tetragonal CoRh₄Al₅ intermetallic [P4/m, no. 83] | r²SCAN | density of states within about 0.2 eV of the Fermi level: 0.274 states/eV per atom
rutile iridium oxide, -1.5% biaxial strain in the (001) plane | PBE | density of states within about 0.2 eV of the Fermi level: 0.491 states/eV per atom | energy relative to the unstrained cell: 7.339 meV/atom | mean in-plane stress, positive in tension: -7.016 GPa